Simulation summary

Crystal  System  Method  Remark  q_O (IAO, ground state) [e]
amorphous SiO2 with an amorphous HfO2 overlayer  O atom (bonded to 3 Hf at 2.04 to 2.16 Å; 1.8 Å from the defect's centre; 3.4 Å into the amorphous HfO2 from the interface) at an O vacancy (charge +2; 2.7 Å into the amorphous HfO2 from the interface) in a stack  HSE  one small model of the interface; includes a wider rearrangement of the stack  -0.77
HfO2/SiO2 on Si(001) (model 2)  O atom (bonded to 2 Si at 1.62 to 1.67 Å with an angle of 144°; 3.0 Å from the defect's centre; 1.0 Å into the amorphous SiO2 from the Si/SiO2 interface at the channel's upper face) at a Si dangling bond (backed by three Si) (charge 0; spin moment 1 μB; 0.8 Å into the Si from the Si/SiO2 interface at the channel's upper face) in a stack  HSE  one small model of the interface  -0.89
amorphous SiO2 with an amorphous Al2O3 overlayer  O atom (bonded to 3 Al at 1.75 to 1.88 Å; 5.2 Å into the amorphous Al2O3 from the interface) in a stack  HSE  one small model of the interface  -0.88
o-phase Hf0.5Zr0.5O2(100) on an amorphous SiO2 layer  O atom (bonded to 2 Si at 1.60 to 1.63 Å with an angle of 139°; 2.0 Å into the amorphous SiO2 from the interface) in a stack  HSE  one small model of the interface; the alloy is an ordered stand-in  -0.93